- C-type Y2O3, O-Al pair (O_i–Al_Y), charge +2, C1 symmetry, local vibrational mode: the 3rd highest of 3: DFT (r2SCAN) (remark: its lab check passed, but had no case like this; may lie within the host's longitudinal optical band) Δω_harm (¹⁶O → ¹⁸O at the defect O) -6.2 cm-1